{"formula": "Hf3S3TeSe2", "sg": "P31m", "xc": "optB88-vdW", "remark": "doubtful: it includes the strain energy of another functional's geometry", "mixing energy relative to HfSSe and HfSTe in the P3m1 structure [meV/atom]": 2.459}